1. Al2GaN3 (Cm, no. 8), Cm ordering, 44% unlike pairs: r2SCAN meta-GGA energy measured from that of the Cm ordering with an unlike-pair fraction of 50% 0.764 meV per atom
2. AlGa2As3 (Cm, no. 8): SevenNet-0 (machine-learned potential) energy measured from that of the Cm ordering with an unlike-pair fraction of 50% 2.952 meV per atom
3. ordered WS1.25Se0.75 (Cm, no. 8), Cm ordering, 35% unlike pairs: DFT-LDA (remark: doubtful: it includes the strain energy of another functional's geometry) energy measured from that of the Cm ordering with an unlike-pair fraction of 50% 5.864 meV per atom
4. Ga2InN3 (P3m1, no. 156): DFT (PBEsol) energy measured from that of the Cm ordering with an unlike-pair fraction of 50% 25.35 meV per atom
5. ordered WS0.75Se1.25 (Cm, no. 8), Cm ordering, 45% unlike pairs: r²SCAN+D3(BJ) energy measured from that of the Cm ordering with an unlike-pair fraction of 50% 0.842 meV per atom
6. SnSSe (Cm), Cm order with 42% unlike pairs: DFT-LDA (remark: doubtful: it includes the strain energy of another functional's geometry) energy measured from that of the Cm ordering with an unlike-pair fraction of 50% 0.417 meV per atom